DFT results

Q: What does LDA give for tetragonal (P42/nmc) Hf0.5Zr0.5O2 with Al on 6.25% of the cation sites and compensating vacancies on 1.56% of the O sites (clamped to the polar phase's (001) plane at -2% biaxial strain, in its own lowest orientation, one quasi-random Hf15Zr15Al2O63 cell) (remark: the same calculation in r2SCAN+rVV10 missed its lab check)?
A: The relative energy with respect to the ferroelectric Pca2_1 film is -2.9 meV per formula unit.